ordered Ge0.25Si0.75 (space group #10), ε_[100] = -1%, uniaxial by PBE -> minimum optical phonon frequency ω_min at the Γ point (imaginary modes negative) 75.42 1/cm
Ru3NbTa2 (space group #123) by MACE-MPA-0 (machine-learned potential) -> minimum optical phonon frequency ω_min at the Γ point (imaginary modes negative) 51.54 1/cm